DFT results

Cr2Mn3 (I4/mmm) was studied in r2SCAN+rVV10, where its density equals 6.74 g/cm³, its energy above competing phases equals 24 meV/atom, its cohesive energy equals 3.55 eV/atom and its states at Fermi level equals 0.43 per eV per atom.